DFT results

Experiment gives Cd2GeO4 (amorphous) an optical gap of 3.4 eV. Calculations on cadmium orthogermanate in Imma with hybrid DFT (HSE06) yield a computed band-gap energy of 1.92 eV.

With DFT (r2SCAN), we obtain for Rb5Sb2P2 in C2/m a crystal density of 3.53 g/cc, an energy above the convex hull of competing phases of 21 meV/atom and a cohesive energy E_c of 2.27 eV/atom.

Calculations on the (001) face of PrBi₃Se₆ in P2₁/m with r2SCAN+rVV10 yield a γ_surf of 0.40 J/m².

With DFT (r2SCAN), we obtain for the (110) face of Ba₄ZnO in Cmcm an E_vac − E_F of 2.30 eV.

With DFT (r2SCAN), we obtain for the (10-12) surface of YCu2P2 in P-3m1 a γ_surf of 0.87 J/m².

With DFT (r2SCAN), we obtain for Sr₃Cu₂Ge₃ in Cmcm a mean atomic volume of 24.6 Å3/atom.

With hybrid DFT (HSE06), we obtain for LaYTe₃ in Cmcm a computed band-gap energy of 0.57 eV.

With DFT (r2SCAN), we obtain for the (21-31) face of Mg₃OsO₆ in R-3 a γ_surf of 1.16 J/m².

With r2SCAN+D4, with independent particles, we obtain for rhombohedral germanium selenide (gap: own, wavelength: 248, period: 100, width: 30, height: 150) a real part of the film's complex refractive index at 248 nm of 1.50 and an extinction coefficient κ of the film at a wavelength of 248 nm of 2.74.

With DFT (r2SCAN), we obtain for Hf₄NbN₄ in I4/m an a* minus b* in the CIE L*a*b* colour space of -5.8.

With hybrid DFT (HSE06), we obtain for ZnAl2GeN4 in Pmn21 a computed band-gap energy of 4.46 eV.

With hybrid DFT (HSE06), we obtain for Ca₂HgCdSe₄ in I-42m (temperature: 300) a lattice thermal conductivity along the most conductive direction at room temperature from the Boltzmann transport equation with HSE06 of 1.69 W/mK, an orientation-averaged phonon thermal conductivity at room temperature excluding phonon-isotope scattering (BTE with the HSE06 hybrid functional) of 1.46 W/mK, a proportion of heat-carrying phonon scattering due to 4-phonon interactions at room temperature (Peierls-Boltzmann equation, HSE06 hybrid functional) of 21.0 %, a phonon mean free path at which the normalized cumulative κ_L reaches 0.5 (BTE with HSE06, T = 300 K) of 20.3 nm, a lattice thermal conductivity along the a axis at room temperature from the Boltzmann transport equation with HSE06 of 1.69 W/mK and a κ_L along b at room temperature (BTE, HSE06) of 1.69 W/mK.